Computed values

| crystal | symmetry | system | functional | remark | result |
|---|---|---|---|---|---|
| cubic Ag15P4S16Cl3 | I-43d, no. 220 | +3% biaxial strain in the (110) plane | DFT-PBEsol | doubtful: the cells may differ in a second way, such as a distortion that only some of them made, so their differences needn't come from the stated change | strain energy 3.201 meV atom⁻¹; average in-plane stress (tensile positive) 1.633 GPa |
| tetragonal Sn4Se5 | I4/m, no. 87 | +4.5% shear strain between [100] and [001] | MACE-MPA-0 (machine-learned potential) | - | strain energy 1.927 meV atom⁻¹; tangential stress 0.495 GPa |
| AuIn2 | Pnma | +1% biaxial strain in the (010) plane | DFT-PBEsol | - | strain energy 1.156 meV atom⁻¹; average in-plane stress (tensile positive) 0.776 GPa |
| CsCl-type NiMn | - | -1% uniaxial strain along [001] | MEAM (force field) | - | strain energy -0.408 meV atom⁻¹; σ (uniaxial, tension positive) 1.028 GPa |
| rhombohedral Cs2SnGeI6 | R3m, no. 160 | +1% uniaxial strain along [11-20] | DFT-PBEsol | - | strain energy 0.256 meV atom⁻¹; σ (uniaxial, tension positive) 0.201 GPa |
| monoclinic CaGa4O7 | C2/c, no. 15 | +3% shear strain between [100] and [010] | PET-OMat-S+D3(BJ) (machine-learned potential) | - | strain energy 0.808 meV atom⁻¹; tangential stress 0.606 GPa |
| Mg3Pt3Zn2 | Immm | +1.5% biaxial strain in the (001) plane | SevenNet-0 (machine-learned potential) | - | strain energy 2.473 meV atom⁻¹; average in-plane stress (tensile positive) 1.617 GPa |
| monoclinic Cs2U2O7 | C2/m, no. 12 | +0.75% biaxial strain in the (001) plane | DFT-r2SCAN | - | strain energy 1.248 meV atom⁻¹; average in-plane stress (tensile positive) 1.363 GPa |
| hexagonal MnNi5 | P-62m, no. 189 | -1.5% biaxial strain in the (0001) plane | HSE12s | doubtful | strain energy 5.274 meV atom⁻¹; average in-plane stress (tensile positive) -4.213 GPa |
| A-type La2O3 | - | +2% biaxial strain in the (11-20) plane | PET-OMat-S (machine-learned potential) | - | strain energy 5.833 meV atom⁻¹; average in-plane stress (tensile positive) 2.754 GPa |
| orthorhombic CdSr2RhO5 | Immm, no. 71 | -1.5% biaxial strain in the (001) plane | MACE-MPA-0 (machine-learned potential) | - | strain energy 4.076 meV atom⁻¹; average in-plane stress (tensile positive) -3.073 GPa |
| Ag2InSeS2 | Cc | +3% biaxial strain in the (001) plane | DFT-r2SCAN | - | strain energy 10.71 meV atom⁻¹; average in-plane stress (tensile positive) 2.382 GPa |
| tetragonal Pd5ZnBi | P4/mmm, no. 123 | +1% biaxial strain in the (001) plane | DFT-r2SCAN | - | strain energy 1.241 meV atom⁻¹; average in-plane stress (tensile positive) 0.997 GPa |
| orthorhombic Mn5Pt | Cmmm, no. 65 | +2.25% shear strain between [001] and [100] | PET-OMat-S (machine-learned potential) | - | strain energy 2.097 meV atom⁻¹; tangential stress 2.336 GPa |
| n-butane (C4H10) | - | -1.2% biaxial strain in the (001) plane | r2SCAN+D3(BJ) | - | strain energy 0.146 meV atom⁻¹; average in-plane stress (tensile positive) -0.276 GPa |
| CdTl4P4Se | R3m | +3.6% uniaxial strain along [1-100], other dimensions held | DFT-r2SCAN | - | strain energy 9.702 meV atom⁻¹; σ (uniaxial, tension positive) 3.108 GPa |
| Fe2PdNi5 | Pbam | -0.5% biaxial strain in the (001) plane | MACE-MPA-0 (machine-learned potential) | - | strain energy 0.481 meV atom⁻¹; average in-plane stress (tensile positive) -1.323 GPa |
| orthorhombic W4Ru2CoCu | Amm2, no. 38 | +2% uniaxial strain along [001] | DFT-PBEsol | doubtful | strain energy 4.804 meV atom⁻¹ |
| tetragonal Ba2MgF6 | I4/mmm, no. 139 | +1.5% shear strain between [001] and [100] | DFT-PBEsol | - | strain energy 0.370 meV atom⁻¹; tangential stress 0.546 GPa |
| orthorhombic Ti7CoCu8 | Pmm2, no. 25 | -1.5% uniaxial strain along [001] | MACE-MPA-0 (machine-learned potential) | - | strain energy 1.032 meV atom⁻¹; σ (uniaxial, tension positive) -1.631 GPa |
| trigonal Mg2LaAs2 | P-3m1, no. 164 | +3% biaxial strain in the (0001) plane | DFT-PBEsol | doubtful | strain energy 13.44 meV atom⁻¹ |
| cubic SrCu3Ge4O12 | Im-3, no. 204 | +2% biaxial strain in the (001) plane, other dimensions held | PET-OMat-S (machine-learned potential) | - | strain energy 10.74 meV atom⁻¹; average in-plane stress (tensile positive) 8.137 GPa |
| cinnabar CdTe | P3121, no. 152 | +3% shear strain between [11-20] and [1-100] | DFT (LDA) | - | strain energy -4.618 meV atom⁻¹; tangential stress 0.529 GPa |
| BeSn2ZnTe4 | C2/m | -1% biaxial strain in the (001) plane | MACE-MPA-0 (machine-learned potential) | - | strain energy 1.196 meV atom⁻¹; average in-plane stress (tensile positive) -0.688 GPa |